tetragonal Ga4GeSb2Se in I-42m (temperature: 300) was studied in DFT (PBEsol) (remark: without scattering by electrons), where its lattice thermal conductivity along the most conductive direction at 300 K from the Boltzmann transport equation with PBEsol equals 9.44 W/mK, its κl,avg (300 K, isotopically pure, BTE, PBEsol) equals 9.20 W/mK, its phonon thermal conductivity in the a direction at 300 K from the BTE with PBEsol force constants equals 9.44 W/mK, its κL along b at 300 K (BTE, PBEsol) equals 9.44 W/mK and its κL along the c axis at 300 K from the phonon BTE with PBEsol equals 8.29 W/mK.
Within DFT (PBEsol), 9R perovskite BaSiO3 (temperature: 300) is found to have a lattice thermal conductivity along the most conductive direction at 300 K from the Boltzmann transport equation with PBEsol of 8.26 W/mK, a κl,avg (300 K, isotopically pure, BTE, PBEsol) of 6.52 W/mK, a four-phonon scattering fraction for heat-carrying phonons at 300 K (BTE, PBEsol) of 3.8 %, a thermal-conductivity-weighted median phonon mean free path Λ50 at 300 K (Boltzmann transport, PBEsol) of 50.0 nm, a phonon thermal conductivity in the a direction at 300 K from the BTE with PBEsol force constants of 5.62 W/mK and a κL along b at 300 K (BTE, PBEsol) of 5.62 W/mK.